{"formula": "TlGaCl5", "sg": "P-1", "xc": "r²SCAN+rVV10", "mean atomic volume [A^3/atom]": 29.3}
{"formula": "MnFe₂Ti₃(PO₄)₆", "sg": "P1", "xc": "r²SCAN+U", "mean atomic volume [A^3/atom]": 12.3}